formula  case  theory  remark  result
Ru substituting for Ni at the (111) twin boundary in MnP-type NiSi  one solute atom per 1.14 nm²  r²SCAN  not checked against measurements; the cut leaves faces that lie above the crystal's plain ones  Rice-Wang change in work of separation per solute atom, solute at its most stable site on either fracture surface (negative if embrittling) 0.23 eV; Δ(2γ_int), solute at its most stable site on either fracture surface 0.03 J m-2; solute segregation energy to the free surface of NiSi, substitutional bulk reference, most favourable site on either fracture surface (negative favours segregation) -0.09 eV
Ge at the bcc Mo Σ19 (116)[1-10] symmetric tilt boundary  0.61 nm² per solute atom  GGA-PBEsol  only its sign in r2SCAN was checked against measurements  Rice-Wang change in work of separation per solute atom, solute at its most stable site on either fracture surface (negative if embrittling) -0.83 eV